DFT results

Q: What does PBE+U give for Hg2O (mercury oxide) (No. 224)?
A: The volume is 24.4 Å³/atom.

Task: estimate the PET-OMat-S (machine-learned potential) result for Co2ZrSnH6 (Amm2) (-0.8% biaxial strain in the (001) plane).
Answer: volume 8.7 Å³/atom